Formula  Symmetry  Case  Functional  E_vac − E_F [eV]
TaW4GeB2  #140  (102) surface plane  DFT-r2SCAN  4.4
Ac3Ni4Rh2B6C3  #139  (112) surface plane, non-spin-polarized  DFT-r2SCAN  3.3
Ta2V3B12  #12  (001) surface plane  DFT-r2SCAN  6.4
WCoNi2  #139  (112) surface plane  DFT-r2SCAN  5.1
Sc6Nb3C8  P-31m  (2-1-12) surface  DFT-r2SCAN  3.9
Sc5Ir4Ga  P4/m  (120) surface  DFT-r2SCAN  3.7
Ir2Sb3As3  #148  (10-11) surface plane  r2SCAN+rVV10  4.8
RuIr2B2  #194  (10-10) surface plane  DFT-r2SCAN  5.1